Computed values

strontium diiodide (SrI2) (space group #62), (100) facet, film 12.6 angstroms in thickness by HSE06@PBE → ionization potential (IP) 6.9 eV
C40 TaSi2 (space group P6222) by WC → average DOS within approximately ±0.4 eV of the Fermi level 0.299 states/eV per atom
L21 Fe2MnSi by DFT (LDA) → average DOS within approximately ±0.2 eV of the Fermi level 1.019 states/eV per atom, spin polarisation near the Fermi level 95.42 %, maximum site-projected spin moment 2.265 μ_B
Sb4SeS2Te3 (space group #1) by PET-OMAD-S+D3(BJ) (machine-learned potential) → formation energy per atom -0.2 eV atom⁻¹
VTaC2 (space group #123) by WC → average DOS within approximately ±0.2 eV of the Fermi level 0.499 states/eV per atom, average electron speed at the Fermi level 5.207 10⁵ m/s
Zn4SSe2Te (space group P3m1), (11-20) surface, 4.0 Å film by DFT (LDA) (remark: doubtful: it includes the strain energy of another functional's geometry) → E_surf 0.4 J/m²
ordered Ta2Se0.5S0.5, P_S in a sheet, 1 out of 4 by PET-OMat-S (machine-learned potential) → substitution energy E_sub 0.3 eV
bcc Fe (space group Im-3m), (111) surface, 9.0 Å film by EAM (force field) → E_surf 2.0 J/m² [measured: Fe (δ, Im-3m): mean surface energy = 2.08 J/m² (polycrystal)]